First-principles data

Q: What does PBEsol on r2SCAN+rVV10 geometries give for a free-standing ZrO2 slab (parent phase: tetragonal P42/nmc, orientation: (101), cation layers: 6) (indexed on a 3.6 × 3.6 × 5.2 Å cell, with 2 H2O taken up on each face, doped with 1 Sr for Zr and 1 O vacancy per 45 Å² cell, dopants in the outermost cation layer) (remark: not checked against measurements)?
A: The solution energy relative to rock-salt SrO and monoclinic ZrO2 is -1.450 eV per Sr.